crystal & system & method & shortest bond from adsorbate O to surface Zr [Å] & shortest hydrogen bond (O-H···O, from the adsorbate's H to the acceptor) [Å] & largest change in O-H bond length on adsorption [Å] \\
\hline
H2O adsorbed on hydroxylated monoclinic ZrO2(-111), with 2.3 terminal OH, 2.3 bridging OH and 2.3 H2O per nm² & not dissociated, surface concentration 0.75E14 cm-2 & r2SCAN+rVV10 & 2.31 & 1.62 & 0.052 \\